Compound  Case  Method  Remark  Result
clean (-111) face of HfO2 in the monoclinic phase  surface Hf atom (bonded to H and 6 O; 0.9 Å below the adsorbate-free surface's top heavy atom) beside intact adsorbed SiH(NMe2)3, coverage 0.76 × 10¹⁴ cm⁻²  HSE06 ΔSCF on r²SCAN+rVV10 geometries  its lab check passed, but had no case like this; less sure for a transition metal in a compound  Hf 4f7/2 chemical shift referenced to the substrate's own Hf 4f7/2 line -0.33 eV
(OH + H)/Ge(100)-(2×1) (one pair per dimer, all OH on one side of the row)  Hf atom (in C8H25HfN4; bonded to 4 N, and to 2 O of the surface) of reacted Hf(NMe2)4 (turned into C8H26HfN4O (with H2O from the slab, on Ge and O)), coverage 0.78 × 10¹⁴ cm⁻²  PBEsol ΔSCF on r²SCAN+rVV10 geometries  not checked against measurements; other products may be lower; less sure for a transition metal in a compound  Hf 4f7/2 binding energy shift relative to Hf bonded to 4 N in gas-phase Hf(NMe2)4 -0.30 eV
clean NiSi(010) slab (Miller indices referred to the Pnma cell with b shortest)  Hf atom (bonded to 3 N and 5 C) of intact adsorbed HfCp(NMe2)3, coverage 0.44 × 10¹⁴ cm⁻²  RPBE ΔSCF on r²SCAN+rVV10 geometries  not checked against measurements; the thin slab distorts; the surface is metastable, as it has a lower form; less sure for a transition metal in a compound  core-level Hf 4f7/2 binding-energy shift (relative to Hf bonded to 3 N and 5 C in gaseous HfCp(NMe2)3, after adding the adsorbate-free surface's work function) 0.32 eV
dehydrated a-SiO2 (strained, exposed Si sites, 1.4 free OH nm⁻²)  Hf atom (bonded to 2 H and 12 C) of intact adsorbed HfCp2Me2, coverage 0.69 × 10¹⁴ cm⁻²  HSE06 ΔSCF on r²SCAN+rVV10 geometries  not checked against measurements; one small patch, and a learned potential made the glass; the surface is metastable, as it has a lower form; partly dissociated, with a bond stretched by over 18%; at best metastable, as a reacted form is lower; less sure for a transition metal in a compound  core-level Hf 4f7/2 binding-energy shift (relative to Hf bonded to 12 C in gaseous HfCp2Me2) 1.97 eV
bare non-crystalline InGaZnO4  Hf atom (in C4H12HfN2; bonded to 2 N, and to 3 O of the surface) of the adsorbed product of the step Hf(NMe2)3* → Hf(NMe2)2* + NMe2* (earlier: Hf(NMe2)4 dissociates at its bond to NMe2), coverage 0.86 × 10¹⁴ cm⁻²  PBEsol ΔSCF on r²SCAN+rVV10 geometries  not checked against measurements; one small patch, and a learned potential made the glass; the product may have lower forms; less sure for a transition metal in a compound  Hf 4f7/2 binding energy shift relative to Hf bonded to 4 N in gas-phase Hf(NMe2)4 0.97 eV
hydroxylated (0001) slab of hexagonal La2O3 (OH coverage: 10.0 nm⁻²)  Hf atom (in C4H13HfN2O; bonded to O and 2 N, and to 3 O of the surface) of the adsorbed product of the step O-Hf(NMe2)3* + H2O → O-Hf(NMe2)2(OH)* + HNMe2 (earlier: Hf(NMe2)4 binds at O-H and loses NMe2 as HNMe2), coverage 0.83 × 10¹⁴ cm⁻²  HSE06 ΔSCF on r²SCAN+rVV10 geometries  not checked against measurements; one of several forms of this termination; the surface is metastable, as it has a lower form; the product may have lower forms; a little less sure, as it converged slowly; less sure for a transition metal in a compound  Hf 4f7/2 binding energy shift relative to Hf bonded to 4 N in gas-phase Hf(NMe2)4 -1.32 eV
adsorbate-free Ru(0001)  Hf atom (bonded to H, 6 C and 2 Cl, and to 3 Ru of the surface) of intact adsorbed HfCp2Cl2, coverage 0.99 × 10¹⁴ cm⁻²  r²SCAN ΔSCF on r²SCAN+rVV10 geometries  not checked against measurements; partly dissociated, with a bond stretched by over 18%; less sure for a transition metal in a compound  core-level Hf 4f7/2 binding-energy shift (relative to Hf bonded to 2 Cl and 10 C in gaseous HfCp2Cl2, after adding the adsorbate-free surface's work function) -1.65 eV; initial-state part of the Hf 4f7/2 shift (relative to Hf bonded to 2 Cl and 10 C in gaseous HfCp2Cl2, after adding the adsorbate-free surface's work function) 0.82 eV; final-state (screening) part of the Hf 4f7/2 shift (relative to Hf bonded to 2 Cl and 10 C in gaseous HfCp2Cl2, after adding the adsorbate-free surface's work function) -2.47 eV
β-Si3N4 (10-10) with surface densities of 4.5 nm⁻² for NH2 and 4.5 nm⁻² for NH  Hf atom (bonded to 4 N, and to 2 N of the surface) of intact adsorbed Hf(NMe2)4, coverage 0.76 × 10¹⁴ cm⁻²  PBEsol ΔSCF on r²SCAN+rVV10 geometries  not checked against measurements; less sure for a transition metal in a compound  Hf 4f7/2 binding energy shift relative to Hf bonded to 4 N in gas-phase Hf(NMe2)4 -1.61 eV
bare Pt(111)  Hf atom (in C6H18HfN3; bonded to 3 N, and to 3 Pt of the surface) of the adsorbed product of the step Hf(NMe2)4 → Hf(NMe2)3* + NMe2*, coverage 0.94 per nm²  r²SCAN ΔSCF on r²SCAN+rVV10 geometries  not checked against measurements; the program warned about the relaxation's electronic state; the product may have lower forms; less sure for a transition metal in a compound  ΔBE(Hf 4f7/2) + Φ(adsorbate-free surface), relative to Hf coordinated to 4 N in gaseous Hf(NMe2)4 0.63 eV; initial-state part of the Hf 4f7/2 shift (relative to Hf bonded to 4 N in gaseous Hf(NMe2)4, after adding the adsorbate-free surface's work function) 2.69 eV; final-state (screening) part of the Hf 4f7/2 shift (relative to Hf bonded to 4 N in gaseous Hf(NMe2)4, after adding the adsorbate-free surface's work function) -2.06 eV
GaN(10-10), with one F on each top Ga and one H on each top N  Hf atom (in C8H25HfN4; bonded to 4 N, and to 2 F of the surface) of reacted Hf(NMe2)4 (turned into C8H25HfN4 (with H from the slab, on F)), coverage 1.01 per nm²  HSE06 ΔSCF on r²SCAN+rVV10 geometries  not checked against measurements; other products may be lower; less sure for a transition metal in a compound  Hf 4f7/2 binding energy shift relative to Hf bonded to 4 N in gas-phase Hf(NMe2)4 1.70 eV